* Sc2TaRu3 (space group Cmmm): r²SCAN 3d orbital population per Sc atom (occupied states) 1.8, occupied Sc 3d band center relative to the Fermi level -2.04 eV, 5d orbital population per Ta atom (occupied states) 3.7, occupied Ta 5d band center relative to the Fermi level -2.95 eV, 4d orbital population per Ru atom (occupied states) 7.4, occupied Ru 4d band center relative to the Fermi level -2.25 eV
* KReF5 (space group C2/c): r²SCAN magnitude of C_Q(Re) 1877 MHz, highest pure quadrupole resonance frequency of rhenium 554 MHz
* LiAg2IrCl8 (space group P2/m): r²SCAN+rVV10 total magnetic moment per atom 0.00 μB per atom
* Fr3PtO4 (space group I4/mmm): r²SCAN shortest Pt–O distance 1.89 angstrom, shortest Fr–O distance 3.05 angstrom
* BiIn2AlSe6 (space group C2/c): r²SCAN+rVV10 6s orbital population per Bi atom (occupied states) 2.0, normalized first moment of the occupied Bi 6s projected density of states about the VBM -9.93 eV, 6p orbital population per Bi atom (occupied states) 2.2, 5s orbital population per In atom (occupied states) 1.0, normalized first moment of the occupied In 5s projected density of states about the VBM -5.88 eV, 5p orbital population per In atom (occupied states) 1.6
* Sn2IF3 (space group C2221): r²SCAN shifted to the HSE06 gap zero-frequency electronic refractive index 2.13, electronic part of the relative permittivity (ε_el) 4.53, n at 589 nm 2.25, long-wavelength refractive-index anisotropy 0.124, Δn(589 nm) 0.170, Abbe number (ν_d) 12
* Sc2CuAuC (space group P4/mmm): r²SCAN absorption cross section per unit volume of a small sphere in water from 400 to 700 nm 22 μm²/μm³, absorption cross section per unit volume of a small sphere in water from 700 to 1350 nm 9.1 μm²/μm³
* KCuCoSe3 (space group P21/m): r²SCAN 3d-projected local density of states at the Fermi level per eV per copper atom 0.49, 3d-projected local density of states at the Fermi level per eV per cobalt atom 0.78, 4p-projected local density of states at the Fermi level per eV per selenium atom 0.54